CHCCCC* dissociation into CHCCC* and C* on the Al/Ru-terminated RuAl(110) surface was studied in rev-vdW-DF2, where its carbon–carbon distance in the transition structure (bond being broken) equals 1.96 Å, its absolute value of the transition-state imaginary frequency, frozen slab equals 446 cm-1, its Bader charge on the adsorbate in the transition state (net) equals -2.40 e and its zero-point energy correction to the forward activation energy equals -0.05 eV.